Relaxed structures from a DFT study of C on N's site next to a vacancy of N in Si2N2O (Cmc21)

They can include metastable forms and reference structures, such as a clean host or a free molecule. Learned potentials proposed many of the starting structures, and made any amorphous part.

A periodic cell (CN62O32Si64, charge -2), relaxed in r2SCAN:
159
Lattice="-4.4423 -8.2515 -9.7119 4.4423 8.2515 -9.7119 13.327 2.7505 0" pbc="T T T"
N 1.933 -0.682 -17.75
N 6.405 2.113 -17.809
N 11.423 2.048 -17.729
O 8.91 1.164 -17.332
O 13.318 3.919 -17.233
Si 7.328 0.858 -17.079
Si 1.561 0.828 -16.998
Si 10.462 0.815 -17.01
Si 11.752 3.562 -16.968
N 6.947 0.753 -15.453
N 2.489 -2.046 -15.333
N 1.908 0.689 -15.32
N 10.823 0.668 -15.337
N 2.501 3.445 -15.319
N 6.348 3.436 -15.323
N 11.385 3.419 -15.293
O 8.906 -1.153 -14.936
O 4.418 1.585 -14.86
O -0.03 -1.171 -14.769
O 8.873 4.341 -14.838
Si 10.447 -0.851 -14.589
Si 1.546 -0.828 -14.563
Si 2.859 1.922 -14.574
Si 6.009 1.886 -14.597
Si 7.296 4.651 -14.572
Si 10.443 4.665 -14.565
Si 7.344 -0.701 -14.544
Si 11.716 1.899 -14.546
N 2.549 -3.397 -12.895
N 1.904 -0.682 -12.891
N 10.846 -0.72 -12.917
N 6.338 1.902 -12.907
N 11.261 2.039 -12.886
N 2.462 2.073 -12.902
N 6.953 4.739 -12.889
N 10.805 4.805 -12.892
N 15.319 7.595 -12.888
C 6.456 -3.202 -12.828
O 0.02 -4.333 -12.404
O 8.764 0.822 -12.362
O 4.472 3.832 -12.398
O 13.281 3.856 -12.393
O 8.874 6.625 -12.398
O 4.416 -1.378 -12.311
Si 7.123 0.381 -12.272
Si 1.6 -4.634 -12.16
Si 10.449 6.323 -12.152
Si -1.551 -4.685 -12.147
Si 2.899 -1.872 -12.129
Si 1.539 0.826 -12.143
Si 10.349 0.75 -12.137
Si 6.044 3.439 -12.149
Si 11.702 3.541 -12.14
Si 2.893 3.573 -12.146
Si 7.305 6.269 -12.147
Si 6.017 -1.707 -11.948
N -1.936 -4.819 -10.467
N 1.934 -4.789 -10.487
N 2.495 -2.063 -10.458
N 1.926 0.689 -10.467
N 10.79 0.665 -10.462
N 2.518 3.433 -10.471
N 6.389 3.403 -10.463
N 11.363 3.422 -10.465
N 6.941 6.16 -10.471
N 10.832 6.183 -10.488
N 11.395 8.953 -10.494
N 15.284 8.951 -10.459
N 6.979 -4.79 -10.405
N 7.013 0.689 -10.389
N 6.259 -2.026 -10.241
O 0.009 -6.648 -9.972
O -0.017 -1.16 -9.963
O 8.885 4.35 -9.963
O 4.458 7.083 -9.96
O 13.34 7.104 -10.004
O 4.426 -3.972 -9.908
O 8.869 -1.237 -9.898
O 4.459 1.586 -9.948
Si 1.579 -6.303 -9.751
Si 11.765 7.433 -9.754
Si -1.562 -6.329 -9.711
Si 2.872 -3.573 -9.707
Si 5.992 -3.588 -9.655
Si 1.558 -0.828 -9.71
Si 10.428 -0.846 -9.698
Si 2.891 1.916 -9.718
Si 6.058 1.881 -9.7
Si 11.73 1.909 -9.714
Si 7.305 4.648 -9.718
Si 10.455 4.681 -9.713
Si 6.026 7.41 -9.715
Si 14.911 7.43 -9.728
Si 16.219 10.195 -9.702
Si 7.3 -0.811 -9.639
N 10.839 4.848 -8.056
N 11.381 7.6 -8.107
N -1.946 -6.181 -8.037
N 6.34 -3.47 -7.96
N 2.487 -3.415 -8.034
N 1.933 -0.679 -8.035
N 10.825 -0.669 -8.025
N 2.513 2.061 -8.042
N 6.373 2.066 -8
N 11.388 2.085 -8.036
N 6.944 4.818 -8.041
N 15.273 7.553 -8.05
N 6.99 -0.69 -7.942
O 8.88 6.675 -7.588
O -0.007 -4.345 -7.548
O 4.441 -1.575 -7.489
O 8.897 1.192 -7.507
O 4.449 3.921 -7.524
O 13.331 3.918 -7.533
Si -1.576 -4.666 -7.281
Si 1.566 -4.667 -7.291
Si 2.868 -1.915 -7.273
Si 6.016 -1.927 -7.256
Si 1.57 0.833 -7.281
Si 7.33 0.842 -7.254
Si 10.465 0.851 -7.268
Si 2.881 3.571 -7.288
Si 6.02 3.583 -7.272
Si 11.747 3.61 -7.272
Si 7.322 6.334 -7.293
Si 10.465 6.376 -7.305
N 10.835 6.295 -5.664
N 2.481 -2.079 -5.602
N 6.384 -2.067 -5.577
N 1.963 0.675 -5.61
N 6.976 0.702 -5.575
N 10.837 0.717 -5.593
N 2.525 3.418 -5.614
N 6.402 3.46 -5.596
N 11.375 3.495 -5.61
O 8.917 4.426 -5.17
O -0.014 -1.116 -5.094
O 8.903 -1.148 -5.07
O 4.472 1.594 -5.109
Si 1.562 -0.831 -4.85
Si 2.897 1.913 -4.856
Si 6.039 1.946 -4.852
Si 7.363 4.706 -4.864
Si 7.325 -0.824 -4.847
Si 10.478 -0.798 -4.844
Si 11.739 2.003 -4.833
Si 10.498 4.823 -4.812
N 1.961 -0.72 -3.183
N 6.936 -0.678 -3.179
N 2.548 2.037 -3.175
N 6.409 2.095 -3.183
N 11.386 2.13 -3.158
O 8.906 1.136 -2.691
O 13.377 3.845 -2.62
Si 1.607 0.796 -2.42
Si 7.332 0.84 -2.446
Si 10.492 0.867 -2.427
Si 11.755 3.696 -2.397
N 1.987 0.66 -0.748
